| crystal | symmetry | system | method | remark | result | measured |
|---|---|---|---|---|---|---|
| (001)-oriented orthorhombic platinum silicide surface | Pnma, no. 62 | film 9.0 angstroms in thickness | DFT-PBE | - | density of electronic states g(E) within roughly 0.2 eV on either side of the Fermi level 0.427 states/eV per atom | - |
| ordered AlSe$_{0.5}$S$_{0.5}$ | P6$_3$mc, no. 186 | 2D sheet, N = 3 layers | PBE+D3(BJ) | - | average electron effective mass 0.50 mₑ | - |
| (11$\bar{2}$0)-oriented Al$_2$GaSb$_3$ surface | P3m1, no. 156 | film 10.9 angstroms in thickness | DFT-PBEsol | - | theoretical lowest direct band-gap energy E$_{dir}$ 0.842 eV | - |
| ScGaZnO4 | R3m | Cd substituting for Sc, 1 in 4 | DFT-PBEsol | - | energy of substitution 7.91 eV | - |
| ditungsten boride | I4/mcm, no. 140 | N$_\text{i}$ (q = 0) defect, biaxial ε$_∥$ = -2% on (001), 24 atoms/cell | DFT-PBE | - | max. displacement of host atoms 0.264 Å | - |
| (11$\bar{2}$0)-oriented alpha-CTa$_2$ surface | - | film 4.6 angstroms in thickness | PET-OMAD-S (machine-learned potential) | - | surface energy σ 3.49 J m-2 | - |
| ordered Cd$_{0.5}$Hg$_{0.5}$I$_2$ | P$\bar{4}$m2, no. 115 | Te$_\text{I}$ defect (next to 2 Cd), 12.5% Te substitution | PBE+D3 | doubtful | total magnetic moment per cell 1 Bohr magnetons; maximum local spin moment 0.841 Bohr magnetons | - |
| ordered CdS$_{0.5}$Se$_{0.5}$ | P6$_3$mc, no. 186 | - | DFT-r2SCAN | - | formation energy -0.77 eV per atom | - |
| HfAgRbTe$_3$ | P2$_1$/m, no. 11 | - | DFT-PBE | - | formation energy -0.80 eV per atom | - |
| CdZnO2 | R3m | (11-20) surface, 6.9 Å film | PBEsol+D3 | doubtful: it includes the strain energy of another functional's geometry | surface energy σ 1.13 J m-2 | - |
| AlGaInAs$_3$ | P3m1, no. 156 | B$_\text{Al}$ defect, 1 in every 4 substituted | DFT-PBE | - | lattice parameter along the a axis 4.115 Å; lattice constant c 10.10 Å; avg. dopant–NN distance (4 neighbors) 2.221 Å; change in average atomic volume -3.614 % | - |
| CdScMgSr | - | (110) surface slab, ca. 8 Å thick | DFT-PBEsol | - | work function 3.18 eV | - |
| Pt2Si | P-62m | (10-10) surface, 11.2 Å film | DFT-PBEsol | - | density of electronic states g(E) within roughly 0.2 eV on either side of the Fermi level 0.267 states/eV per atom | - |
| (11$\bar{2}$0)-oriented LiAg$_2$Cl$_2$Br surface | P3m1, no. 156 | film 3.8 angstroms in thickness | DFT-HSE06 | - | electron affinity χ 3.27 eV | - |
| SnGa$_2$CdO$_6$ | P$\bar{3}$m1, no. 164 | v$_\text{O}$ (q = 0) defect (next to 3 Sn), vs. pure elements, 30 atoms/cell | DFT-PBEsol | - | formation energy 3.65 eV | - |
| TaSiC$_2$ | P3m1, no. 156 | vanadium atom occupying a silicon lattice site, 1 in every 9 substituted | DFT (LDA) | - | density of electronic states g(E) within roughly 0.4 eV on either side of the Fermi level 0.373 states/eV per atom | - |
| CdZn3O4 | Cm | (010) surface, 6.6 Å film | DFT-PBE | - | ionization potential (IP) 5.93 eV | - |
| (010)-oriented TaHfSi surface | Ima2, no. 46 | film 9.5 angstroms in thickness | DFT-PBE | doubtful: it includes the strain energy of another functional's geometry | surface energy σ 3.03 J m-2 | - |
| (101)-oriented TlNi$_2$S$_2$ surface | I4/mmm, no. 139 | film 10.7 angstroms in thickness | DFT-r2SCAN | - | work function 4.84 eV | - |
| CeMn2Ge2 | No. 139 | (100)-oriented surface, 7.9 Å slab | DFT-PBEsol | doubtful | surface energy σ 1.84 J m-2 | - |
| ordered Hf$_{0.5}$Zr$_{0.5}$Mo$_{0.5}$W$_{1.5}$ | R3m, no. 160 | - | DFT-PBE | - | formation energy -0.16 eV per atom | - |
| germanium carbide | - | v$_\text{C}$ (q = 0) defect in a sheet, supercell of 32 atoms | DFT-HSE06 | doubtful | electron affinity χ 4.02 eV | - |
| Hf2TiCN2 | Imm2 | - | DFT (LDA) | - | density of electronic states g(E) within roughly 0.2 eV on either side of the Fermi level 0.321 states/eV per atom | - |
| marcasite-type ruthenium ditelluride | Pnnm, no. 58 | - | HSE06@PBE | - | theoretical electronic band gap 1.00 eV | RuTe2 (phase not stated): band gap = 0.25 eV |